{"formula": "Sr2Ir2O7", "sg": "Fd-3m", "xc": "r2SCAN", "Ir quadrupolar coupling constant CQ (absolute value) [MHz]": 390, "highest-frequency Ir NQR line [MHz]": 195}
{"formula": "aragonite-type BNdO3", "xc": "r2SCAN", "polaron effective mass m*p (electron) [m0]": 7.0}
{"formula": "junction between InAlP (50% In) and In0.1875Ga0.8125As0.875P0.125, strained to In0.1875Al0.8125As (001)", "xc": "HSE06 + spin-orbit coupling", "conduction band offset (In0.1875Ga0.8125As0.875P0.125 relative to In0.5Al0.5P) [eV]": -0.414}
{"formula": "Ga2Al2As2O9", "sg": "Pbam", "case": "V on As's site", "xc": "r²SCAN with HSE06 band edges", "E(2-/-) - E_VBM [eV]": 4.04, "E_CBM - E(2-/-) [eV]": 0.96}
{"formula": "orthorhombic AuBa2Si3", "sg": "Fddd, #70", "case": "197Au Mössbauer spectrum", "xc": "r2SCAN", "ΔEQ(Au) [mm/s]": 5.19, "zz component of the Au electric-field-gradient tensor in its principal axis system [×10²¹ V/m²]": 49.0, "asymmetry parameter η of the Au EFG tensor": 0.03}
{"formula": "orthorhombic CsF2H4N", "sg": "Pnma, #62", "case": "fluorine-on-nitrogen antisite, equilibrated with the crystal's decomposition phases", "xc": "r²SCAN with HSE06 band edges", "remark": "further charges may be stable", "formation energy with the Fermi level at midgap [eV]": 0.48}
{"formula": "clinopyroxene GeMgO3", "sg": "C2/c, #15", "case": "antimony at the germanium position, Δμ at the growth limit of lowest defect ΔHf", "xc": "r²SCAN with HSE06 band edges", "formation energy with the Fermi level at midgap [eV]": 1.39}
{"formula": "monoclinic LaO9Ta3", "sg": "P2_1/m, #11", "case": "holes", "xc": "r²SCAN + spin-orbit coupling", "maximum PF/τ at room temperature [×10¹⁰ W/(m K² s)]": 15, "maximum PF/τ at 600 K [×10¹⁰ W/(m K² s)]": 19, "maximum PF/τ at 900 K [×10¹⁰ W/(m K² s)]": 20}